Na2PNbS6 [R3, #146]
functional: DFT (PBEsol)
remark: doubtful: it includes the strain energy of another functional's geometry
energy of formation: -0.6 eV per atom

In3Al2P5 [Cm, #8], neutral oxygen interstitial defect (O_i), 30-atom cell, from the pure elements
functional: SevenNet-0 (machine-learned potential)
defect formation energy: -1.8 eV

SnPtSSe3 [P3m1, #156]
functional: PBE+D3(BJ)
lattice constant a: 3.771 Å
lattice constant c: 10.66 Å

Mg2ZnCd3O6 [Cm, #8]
functional: DFT-LDA
mean distance from Zn to its 4 nearest neighbours: 1.953 Å
mean distance from Cd to its 4 nearest neighbours: 2.169 Å

InAlAsSb [R3m, #160], tin substituting for indium (SnIn), 1 in 7
functional: r2SCAN+rVV10
remark: doubtful: it includes the strain energy of another functional's geometry
substitution energy: 1.2 eV

nitratine (NaNO3) [R-3c, #167], chlorine substituting for oxygen (ClO), 4.17% Cl
functional: HSE06@PBE
remark: doubtful
theoretical widest gap near the Fermi level: 2.615 eV

AgBiS [Pnma, #62], selenium substituting for sulfur (SeS), 1 in 8
functional: SevenNet-l3i5 (machine-learned potential)
remark: doubtful: it relaxed to a cell whose proportions differ from the given one's by over 8%
substitution energy: -0.1 eV

Sc2GaBi3 [P-6m2, #187], neutral bismuth vacancy defect (VBi) (6-fold site), 24-atom cell
functional: WC
density of states within about 0.4 eV of the Fermi level: 0.629 states/eV per atom

Ge2SiC [R3m, #160], (11-20) surface plane, 7.1 Å film
functional: rSCAN
work function: 4.7 eV

Sc2Ge2Se3S2 [P-3m1, #164]
functional: DFT-LDA
remark: doubtful: the cell and its end members may not have kept one structure
energy of mixing from Sc2Ge2Se5 and Sc2Ge2S5 in the P-3m1 structure: 13.47 meV/atom

CuPt-ordered In2PAs, (11-20) surface plane, 6.3 Å film
functional: PBE0@PBE
theoretical smallest direct gap: 2.061 eV

Zn2SeTe [P3m1], (11-20) surface, 8.3 Å film
functional: DFT (PBEsol)
mean distance to the nearest neighbour: 2.446 Å
distance between the film's outermost nuclei: 6.956 Å
shortest distance between two atoms: 2.370 Å

Ge3Si5 [P3m1, #156]
functional: DFT (PBEsol)
lattice constant a: 3.893 Å
lattice constant c: 12.85 Å

CuGaBr4 [P2/m, #10]
functional: hybrid DFT (HSE06)
theoretical band gap: 1.6 eV

CoF3 [R-3c, #167], (10-10) surface plane, 5.9 Å film
functional: DFT (PBE)
remark: not the ground state
net moment: 1.0 μB per atom

Zn5S3Te2 [C2, #5], (100) surface plane, 8.9 Å film
functional: DFT (PBE)
ionization potential: 5.2 eV